When a Zn atom (bonded to 4 O; 3.41 Å from the defect) at interstitial H (charge -1; as H on metal; nearest metals In at 1.8 Å, Zn at 2.0 Å, Ga at 2.9 Å, Ga at 3.0 Å and Ga at 3.2 Å) in InGaZnO4 in the amorphous phase is calculated with LAK on r²SCAN geometries (remark: such values missed their lab check; a learned potential made the glass; usually not the lowest form at this charge; includes a lasting rearrangement of the glass), the QCC C_Q for Zn-67 is -18.2 MHz.
When the third transition state in the aqueous oxidation of the Ge-Si bond of Ge(OSiH3)2(SiH3)-SiH3 (a cluster model of SiGe under its native oxide) by peracetic acid (3 further explicit waters, etchant at 1 mol/L, multistep oxidation; at this point: Ge-O forms, Ge-Si breaks, O-O breaks and H transfer) is calculated with B3LYP-D4/C-PCM, the internuclear distance of the scissile Ge–Si bond to the leaving group is 2.555 Å, the modulus of the imaginary frequency ωi is 357 1/cm, the Ge-O distance (forming bond) is 2.652 Å and the entering group–reaction centre–leaving group angle is 41 °.